## BPSG dielectric containing three boron and two phosphorus atoms per 14 silicon atoms (represented by Si$_{28}$B$_{6}$P$_{4}$O$_{75}$), one HF molecule
transition-state theory on PBE0-D3(BJ) on r2SCAN+rVV10 geometries results
remark: not checked against measurements; the glass is a bond-switching model; for the intact gas, which may also react with the glass; uncertain by an order of magnitude or more; a real film may be far more permeable
log10 of the permeability coefficient in mol/(m·s·Pa) at infinite dilution and 200 °C, median over 5 simulation cells: -15.8
log10 of the permeability coefficient in mol/(m·s·Pa) at infinite dilution and 400 °C, median over 5 simulation cells: -15.6
log10 of the permeability coefficient in mol/(m·s·Pa) at infinite dilution and 900 °C, median over 5 simulation cells: -15.3

## C$_{96}$H$_{54}$ model of a-C:H at 36 at% H, one He atom
transition-state theory on r2SCAN on r2SCAN+rVV10 geometries results
remark: not checked against measurements; the glass is a bond-switching model; uncertain by an order of magnitude or more; a real film may be far more permeable
log10 of the permeability coefficient in mol/(m·s·Pa) at infinite dilution and 25 °C, median over 5 simulation cells: -22.4
log10 of the permeability coefficient in mol/(m·s·Pa) at infinite dilution and 200 °C, median over 5 simulation cells: -19.0
log10 of the permeability coefficient in mol/(m·s·Pa) at infinite dilution and 400 °C, median over 5 simulation cells: -17.3